Computed values

monoclinic zirconium oxide (space group P21/c), Cl at the O position adjacent to Ta at the Zr position, charge +1, spin 1/2, on the O site with 3 Zr at a mean 2.09 Å, about C1 symmetry, nucleus: Zr with 7 O at 2.04 to 2.25 Å, 3.34 Å from the atom with the most spin by HSE (remark: hardly checked against measurements for such a metal; the isotropic part is numerically unsure by about 3 MHz; the isotropic part lacks core polarization) => isotropic ⁹¹Zr hyperfine coupling a -13.6 MHz
HfZrO4 (space group Pc), Ta on Hf's site next to interstitial O, polar orthorhombic phase, Hf and Zr in alternate (001) planes, charge -2, spin 1/2, about C1 symmetry, nucleus: Zr with 7 O at 2.03 to 2.30 Å, 3.42 Å from the atom with the most spin by r2SCAN on HSE06 geometries (remark: hardly checked against measurements for such a metal; the isotropic part is numerically unsure by about 3 MHz; the isotropic part lacks core polarization; in a test radical the isotropic part was over 25% off the all-electron value) => isotropic ⁹¹Zr hyperfine coupling a -1.72 MHz